Simulation summary

InGaZnO4 (space group R3m) doped with 1.4×10²¹ cm⁻³ P on 11.1% of the In sites, Ga and Zn on distinct layers, neutral supercell dopants, host r2SCAN lattice constants, m site symmetry | DFT (r2SCAN) (remark: not checked against measurements; the cell's shape limits the site symmetry; another form is close in energy, and other methods may prefer it) | mean bond distance between the phosphorus atom and its first neighbours: 2.236 Å | shortest distance from P to an atom in its first coordination shell: 1.691 Å | longest P nearest-neighbor bond length: 2.883 Å | displacement of the P atom from its ideal lattice site: 0.49 Å | mean nearest-neighbour distance at the substitution site in the pristine host: 2.188 Å
monoclinic hafnia, Fe at an interstitial site, total magnetization (μB): 4 for q = +2, 3 for q = +1 | HISS (remark: such values missed their lab check) | Franck–Condon shift dFC in charge state +2, from the geometry of charge state +1: 1.02 eV | Huang-Rhys parameter for charge state +2, from the relaxed geometry of charge state +1: 23 | effective vibrational energy ħΩ of the charge +2 state along the +2/+1 configuration coordinate: 38 meV | Franck–Condon shift dFC in charge state +1, from the geometry of charge state +2: 0.99 eV | Huang-Rhys parameter for charge state +1, from the relaxed geometry of charge state +2: 23 | effective vibrational energy ħΩ of the charge +1 state along the +2/+1 configuration coordinate: 36 meV
Ni(111) (clean surface), ordered monolayer of the phosphonic acid C12H27O3P (R-PO(OH)2 → RPO3* + H2, R = dodecyl), packing density 3.85 molecules/nm², 1 per supercell | r²SCAN+rVV10 on rev-vdW-DF2 geometries (remark: this kind of calculation missed its lab check; such changes were mostly too negative) | overlayer-induced change in work function ΔW: -0.34 eV
the aqueous cleavage of the Sn-O bond of Sn(OH)3-OSn(OH)3 (a cluster model of SnO2) by HF, 1 further explicit water, etchant at 1 mol/L, a path on which the metal first binds the new group | PBE0-D3(BJ)/SMD//B3LYP-D4 (remark: this method missed its lab check; includes the metal's uptake of water; the metal may hold too few waters; forms with a further bridge, which can be much lower, were left out) | Gibbs free energy change from the separated reactants to the product complex at 25 °C: -31.3 kJ/mol
cubic diamond (carbon), substitutional As complexed with substitutional Be, minimum-energy configuration at every charge state | hybrid DFT (HSE06) | (-/0) CTL above the VBM: 2.14 eV | d(ET − EV)/dp, 0/-1 level: 7 meV/GPa | pressure coefficient of the (0/-1) transition level relative to the conduction band, as depth below the CBM: -1 meV/GPa
α-cristobalite SiO2(101) at a coverage of 4.9 NH2 nm⁻², band of the symmetric N-H stretch of weakly hydrogen-bonded NH2 bonded to Si (the higher in wavenumber of 2 such; 3 modes per cell) at the reacting site before the step N-H* + HfCl4 → N-HfCl3* + HCl, cell covering 1.6 square nanometres | rev-vdW-DF2 (remark: not checked against measurements; one of several forms of this termination) | IR band intensity per simulation cell (electric field along the surface normal): 0.2 km/mol
amorphous In-Ga-Zn-O (In:Ga:Zn = 3:2:1), O atom (bonded to 2 In and 1 Ga at 1.86 to 2.12 Å), defect-free quenched configuration #3 | LAK on r²SCAN geometries (remark: such values missed their lab check; a learned potential made the glass) | ¹⁷O quadrupole coupling C_Q (eQV_zz/h): 5.65 MHz
BaF2(111) slab, reaction Ba* + 2 F* + H(Me2amd)(g) → Ba vacancy + BaF(Me2amd)(g) + HF(g) (Me2amd = N,N'-dimethylacetamidinate) at a top Ba atom (originally bonded to 7 F), simulation cell with a 1.48 nm² cross-section parallel to the surface | ωB97M-V//r²SCAN+rVV10 (remark: r2SCAN+rVV10 missed its lab check on which materials etch) | ΔE_rxn per atom removed (overall reaction): 6.80 eV
oxygen on the nitrogen site near the Al2O3/GaN(0001) interface, in the GaN, 6.2 Å away from interface 2 with Al2O3, nitrogen face (000-1) | TASK (remark: one site in one model; shallow levels aren't counted) | stable charge state for EF from EV to EC in GaN: 1 e
Ir(111) (clean surface), ordered monolayer of C6H6O (R-OH → RO* + ½ H2, R = phenyl), packing density 3.93 molecules/nm², 2 per supercell | r²SCAN+rVV10 on rev-vdW-DF2 geometries (remark: not checked against measurements; a thicker slab probably binds a little more strongly; a ring has leant over, and binds through its carbons) | ΔE_rxn per molecule (vs uncoated surface + gas, negative if favourable): -1.13 eV
GaAs (gallium arsenide), Ga-on-As antisite complexed with a Ga-on-As antisite, charge +1, spin 1/2, about Cs symmetry, nucleus: Ga with 4 Ga at 2.56 to 2.91 Å, part of the defect and with the most spin | hybrid DFT (HSE06) (remark: the ground state is unsure) | Voronoi spin population of the atom: 0.241 electrons | s-orbital spin population in the atom's PAW sphere: -0.007 electrons | spin-up minus spin-down p occupation in the atom's PAW sphere: 0.204 electrons | integrated d spin density inside the atomic PAW sphere: 0.010 electrons
reaction Ru(acac)2(CO)2* → Ru(CH3C(O)CHC(CH2)O)(acac)(CO)2* + H* on Ru(0001) precovered with 23.9 B per nm², 1.59 nm² cell, acac: acetylacetonate | harmonic transition-state theory on rev-vdW-DF2 (remark: this method missed its lab check on clean surfaces' barriers; the surface itself rearranges; the search may have missed a lower arrangement of the layer; may be too fast, as any rise to the separated fragments isn't counted) | lg(k_fwd/s⁻¹) at 200 °C: 0.4 | lg(k_fwd/s⁻¹) at 300 °C: 2.5 | lg(k_fwd/s⁻¹) at 400 °C: 3.9 | log10 of the reactive sticking coefficient at 300 °C: -2.1
Pca2₁ Hf0.25Zr0.75O2 with 6.25% Ga on cation sites, compensated by vacancies on 1.56% of O sites, all stresses relaxed to zero, one SQS model Zr23Hf7Ga2O63, homogeneous (not domain-wall) switching with polar and spacer layers swapped | r²SCAN+rVV10 (remark: this method missed its lab check; real films switch at far lower fields) | Ec (intrinsic, max. path slope, forward): 6.3 MV/cm | intrinsic Ec from the steepest slope of the path (backward): 4.6 MV/cm
amorphous InZnO_x (In/Zn = 1/3), Zn atom (neighbours O at 1.95, 1.95, 2.00 and 2.10 Å; nearest metal Zn at 2.86 Å; 2.65 Å from the defect) at an O vacancy (charge +2; the missing O was bonded to 2 In and 1 Zn; nearest metals In at 2.4 Å, In at 2.4 Å, Zn at 2.7 Å, Zn at 3.0 Å and Zn at 3.4 Å) | r²SCAN ΔSCF (remark: not checked against measurements; a learned potential made the glass; without the cell's charged background, about 0.2 eV higher per unit of positive charge) | Zn 2p core-level shift (CLS) from the mean Zn binding energy in the pristine film: 0.14 eV
SiMe3(NMe2) adsorbed on chlorinated α-Al2O3(0001), with 5.1 terminal Cl and 5.1 bridging OH per nm², coverage 0.73 × 10¹⁴ cm⁻², molecular state | HSE06-D3//r²SCAN+rVV10 (remark: not checked against measurements) | Ead (negative values indicate attraction to the surface): -0.39 eV
hydroxylated monoclinic ZrO2(001), with 7.5 bridging OH per nm², reaction O-Ta(NMe2)4* + H2O → O-Ta(NMe2)3(OH)* + HNMe2 (co-reactant's ligand exchange; following O-H* + Ta(NMe2)5 → O-Ta(NMe2)4* + HNMe2; the grafted Ta is bonded to two O of the surface), calculated in a cell of 1.07 square nanometers | r²SCAN+rVV10 (remark: the saddle covers only a later part of the step) | TS bond length of the scissile Ta-N bond: 2.67 Å | lower bound on the imaginary frequency of the transition state: 398 cm^-1
amorphous Ga-Zn oxide (Ga:Zn = 1:2), O atom (bonded to 2 Ga and 1 Zn; 2.92 Å from the defect) at interstitial H (charge -1; as H on metal; nearest metals Zn at 1.6 Å, Zn at 1.7 Å, Ga at 2.5 Å, Zn at 2.9 Å and Zn at 2.9 Å) | DFT (r2SCAN) (remark: such values missed their lab check; a learned potential made the glass; usually not the lowest form at this charge; includes a lasting rearrangement of the glass) | ¹⁷O quadrupole coupling C_Q (eQV_zz/h): 5.36 MHz | asymmetry parameter η of the electric field gradient tensor: 0.46
Zn replacing Hf near the interface of an amorphous HfO2 layer on amorphous InGaZn4O7, within a-HfO2, 1.9 Å beyond interface 2, first shell of 8 O | hybrid DFT (HSE06) (remark: one site in one model) | net magnetic moment (spin only) in charge state -2: 0.00 μ_B | shortest interatomic distance from the Zn atom to a bonded neighbour, O, charge state -2: 1.824 Å | IAO charge on the zinc atom (q = -2): 1.51 e
hafnon (hafnium silicate), Ti replacing Hf complexed with a vacancy on the O sublattice, charge +1, spin 1/2, about Cs symmetry, nucleus: O with 1 Si at 1.62 Å, 1 Ti at 2.07 Å and 1 Hf at 2.29 Å, 2.07 Å from the atom with the most spin, mean of 2 alike | r²SCAN on HSE06 geometries | Voronoi spin population of the atom: 0.003 electrons
β-phase Si3N4 (0001) surface with areal densities of 6.0 NH2/nm² and 6.0 NH/nm², band of the rock of NH2 bonded to Si (3 modes per cell) at the reacting site after the step N-H* + SiMe3(NMe2) → N-SiMe2(NMe2)* + CH4, cell covering 1.5 square nanometres | r²SCAN+rVV10 (remark: such values missed their lab check in r2SCAN+rVV10; the product may have lower forms) | lower end of the band's harmonic frequency range: 890 cm^-1 | highest harmonic frequency in the band: 907 cm^-1 | harmonic vibrational frequency for an electric field normal to the surface: 904 cm^-1 | harmonic wavenumber for an electric field parallel to the surface: 895 cm^-1
CoCp(CO)2 adsorbed on bare TiN(111), ending in Ti, coverage 1.08 × 10¹⁴ cm⁻², molecular state | r²SCAN+rVV10 (remark: partly dissociated, with a bond stretched by over 18%; may include a change of the slab's magnetic state; the slab's magnetism is unchecked; the slab's magnetism is probably much exaggerated) | adsorbate charge state from Bader charge analysis (net charge, electron gain negative): -5.20 e | adsorbate-induced work-function shift, Δφ: -0.79 eV | absolute Hirshfeld spin moment of the adsorbate: 1.59 μ_B
4H-SiC (P63mc), Sc on Si's site next to Si on C's site, 4H polytype, charge +1, on the Si site with 4 C at 1.88 to 1.89 Å and the C site with 4 Si at 1.88 to 1.90 Å | DFT (r2SCAN) (remark: such values missed their lab check; the frozen core may make Si's shifts 10 to 20% too large) | Si 2p XPS binding energy shift from the pristine host (initial-state approximation, one atom 1.3 Å away from the defect center): 0.10 eV | initial-state Si 2p ΔBE referenced to the defect-free host (1 atom, distance to defect center 2.3 Å, algebraic minimum over 2 nonequivalent sites at that distance): 0.38 eV | Si 2p BE(defective) − BE(pristine), initial state only, single atom, higher-valued of 2 kinds of site at 2.3 Å from the defect centre: 0.55 eV | Si 2p XPS binding energy shift from the pristine host (initial-state approximation, one atom 2.4 Å away from the defect center): 0.42 eV | initial-state Si 2p ΔBE referenced to the defect-free host (1 atom, distance to defect center 3.9 Å, algebraic minimum over 2 nonequivalent sites at that distance): 0.65 eV | Si 2p BE(defective) − BE(pristine), initial state only, single atom, higher-valued of 2 kinds of site at 3.9 Å from the defect centre: 0.79 eV
gaseous Fe(C5H4F)2 (C5H4F has SMILES Fc1cc[cH-]c1), from the crystal with space group P21/c, 4 formula units per primitive cell | rev-vdW-DF2 | dipole moment: 2.54 D | lowest ω_harm: 35 cm^-1 | average Fe-C bond distance: 2.031 Å
amorphous In-Ga-Zn-O (In:Ga:Zn = 2:1:3), O atom (bonded to 1 In and 2 Zn; 2.86 Å from the defect) at an O vacancy (charge 0; the missing O was bonded to 1 In, 1 Ga and 2 Zn; nearest metals Zn at 1.6 Å, Zn at 1.6 Å, In at 2.0 Å, Ga at 2.3 Å and Zn at 3.3 Å) | LAK on r²SCAN geometries (remark: such values missed their lab check; a learned potential made the glass) | ¹⁷O quadrupole coupling C_Q (eQV_zz/h): 3.81 MHz
orthorhombic (Pca2_1) Hf0.5Zr0.5O2(001) ferroelectric capacitor with Ti-terminated TiN(111) electrodes at zero bias, 8 cation planes thick, ordered alloy, rock-salt TiN strained to fit the film, single domain, polarization counted from cubic fluorite, with Ga in place of all the outermost cations and 1/2 O removed for each outermost cation at its top interface, polarized toward the top interface | spin-polarized r²SCAN+rVV10 on geometries relaxed without spin (remark: the same calculation in HSE06 missed its lab check; an interface reacted) | Φn (P pointing away from the interface): 0.97 eV | electron barrier height for polarization directed toward the interface: 1.60 eV | hole injection barrier at the electrode from which the polarization points away: 3.65 eV | hole barrier Φh at the interface with positive bound polarization charge: 3.02 eV
rutile tin dioxide (P42/mnm), Co replacing Sn, charge 0, spin 1/2, about D2h symmetry, nucleus: Sn with 6 O at 2.05 to 2.08 Å, 3.15 Å from the atom with the most spin, mean of 2 alike | PBEsol on HSE06 geometries | Voronoi spin population of the atom: -0.001 electrons
one Cd atom on free-standing monolayer 1T-TiS2 with one S vacancy in the upper face | rev-vdW-DF2 on r²SCAN+rVV10 geometries (remark: the same calculation in r2SCAN+rVV10 missed its lab check) | binding energy at the most stable site, relative to the free atom (positive = bound): 0.90 eV | ETS (through-sheet penetration, free atom = 0): 1.32 eV | energy relative to an adatom on the pristine sheet at its deepest site: -0.59 eV | energy at the through-sheet saddle point with respect to an adatom on the defect-free sheet: 1.63 eV
aqueous conversion of [Sr(NO3)(OH)(H2O)6] (tricapped trigonal prismatic, singlet, ligand bound by 2 O) to [Sr(NO3)(OH)(H2O)5] (dodecahedral, singlet, ligand bound by 2 O), balanced by liquid water; ligand, in any protonation state: nitrate | ωB97M-V/SMD//B3LYP-D4 with 12 explicit outer waters and a learned potential's vibrations (remark: not checked against measurements; unsure by about 10 kJ/mol) | change in standard Gibbs free energy at 25 °C: 8.0 kJ/mol
interstitial oxygen in amorphous gallium zinc oxide (Ga:Zn = 1:5), at a site where it rests at charge 0 as a peroxide ion, with O bonded to Ga at 1.93 Å, Zn at 2.03 Å, Zn at 2.18 Å, and O bonded to Zn at 2.07 Å, Ga at 2.25 Å, Fermi level at the conduction band minimum, against ½O2 | DFT (r2SCAN) (remark: a learned potential made the glass; not checked against measurements, and a related check on crystals missed; one site in one model; includes a lasting rearrangement of the glass) | E_f (q = -2): -1.24 eV
gaseous W(C6H6)(CO)2, name: (benzene)dicarbonyltungsten | binary-encounter-Bethe (BEB) theory on G0W0 levels//ωB97X-D3(BJ) (remark: not checked against measurements) | Maxwellian EII rate coefficient at kT_e = 2 eV: 2.5e-15 m³/s | Maxwellian EII rate coefficient at kT_e = 3 eV: 1.2e-14 m³/s | Maxwellian EII rate coefficient at kT_e = 5 eV: 5.4e-14 m³/s | Maxwellian EII rate coefficient at kT_e = 10 eV: 2.2e-13 m³/s
InGaZnO4 in the amorphous phase, Zn atom (bonded to 4 O; 3.80 Å from the defect) at an O vacancy with one H 2.2 Å away (charge -1; as H on metal; the missing O was bonded to 1 In, 1 Ga and 1 Zn; the metals nearest to the vacant site are In at 1.6 Å, Ga at 1.7 Å, Zn at 2.5 Å, Zn at 2.7 Å and Ga at 3.7 Å) | DFT (r2SCAN) (remark: such values missed their lab check; a learned potential made the glass; metals trap two of the electrons, and in HSE06 such forms are almost never as stable as charge +1) | ⁶⁷Zn quadrupolar coupling constant C_Q: 20.9 MHz | asymmetry parameter η of the electric field gradient tensor: 0.59
ZnSe (zinc selenide), In replacing Zn complexed with H at an interstitial site, charge 0, C3v symmetry, local vibrational mode: the highest of 2, mainly a stretch of In-H | RPBE at r²SCAN's lattice | harmonic wavenumber for a supercell of 64 lattice sites with single-k-point sampling: 1466 cm^-1